Computed values

Zr2Hf2S5Se3, 2D sheet by HSE => theoretical band gap 1.33 eV
(010)-oriented Ti2SiGe surface (space group #12), film thickness 5.5 Å by LDA => theoretical band gap 0.00 eV
Ga2SeS (space group #160), 2D sheet, 3-layer by r2SCAN+D3(BJ) => theoretical band gap 1.79 eV
Ca2NCl (space group #166) by HSE06@PBE => theoretical band gap 3.69 eV
(10-10)-oriented NiAs-type BiRh surface (space group #194), film thickness 14.5 Å by PW91 => theoretical band gap 0.00 eV [expt.: bulk BiRh (B8_1, P63/mmc): band gap = 0 eV (a metal, no gap)]
(0001)-oriented beta-Si3N4 surface, film thickness 5.8 Å by HSE06@PBE => theoretical band gap 3.75 eV [expt.: bulk Si3N4 (amorphous): band gap = 5.0 eV (stoichiometric)]
(0001)-oriented beta-Ge3N4 surface (space group #176), film thickness 4.6 Å by GGA-PBE => theoretical band gap 0.49 eV
GeSiN2O (space group #4) by HSEsol => theoretical band gap 5.34 eV
SiGe5As3P3, sheet by PBE0@PBE => theoretical band gap 2.80 eV
In2TeS (space group #31) by PW91 (remark: doubtful: the k-points may have missed a band edge, or a crossing of bands) => theoretical band gap 0.48 eV
(100)-oriented RhLaSi3 surface (space group #107), film thickness 12.7 Å by r²SCAN => theoretical band gap 0.00 eV [expt.: bulk RhLaSi3 (tI10 (BaNiSn3 type), I4mm): band gap = 0 eV (a metal, no gap)]
(11-20)-oriented ZnMgO2 surface (space group #160), film thickness 8.1 Å by HSE03 => theoretical band gap 3.19 eV [expt.: Mg0.5Zn0.5O (alloy): band gap = 4.5 eV (film)]
GeS2 (space group P42/nmc), sheet, 1 layer by HSE06@PBE => theoretical band gap 2.57 eV [expt.: bulk GeS2 (amorphous): optical gap = 3.07 eV (298 K, Tauc gap)]
(111)-oriented AuCu3-type Bi3La surface, film thickness 5.8 Å by GGA-PBE => theoretical band gap 0.00 eV
Ca4PSbI2 (space group #12) by HSE06@PBE => theoretical band gap 1.77 eV
Al2AsSb (space group P3m1), (11-20) surface, 4.2 Å film by HSE06@PBE => theoretical band gap 2.33 eV
(11-20)-oriented GeSi2 surface (space group #156), film thickness: 7.8 Å, termination: H by HSE06@PBE => theoretical band gap 1.85 eV
InGaAsSb (space group R3m), (11-20) surface, 6.6 Å film by GGA-PBE => theoretical band gap 0.22 eV
ZnGeO2 (space group Pm) by B3LYP => theoretical band gap 3.41 eV
ZnCdMg2O4 (space group #6) by HSE06@PBE => theoretical band gap 2.97 eV
TaLuO4 (space group #13) by LDA => theoretical band gap 4.23 eV
(11-20)-oriented Zn3STe2 surface (space group #156), film thickness 4.1 Å by HSE06@PBE => theoretical band gap 3.47 eV
(10-10)-oriented Ga2AlIn3P3As3 surface (space group #157), film thickness 6.2 Å by PBE+D3(BJ) => theoretical band gap 0.94 eV
alumotantite (TaAlO4), (010) slab, film thickness 5.6 Å by HSE06@PBE => theoretical band gap 6.32 eV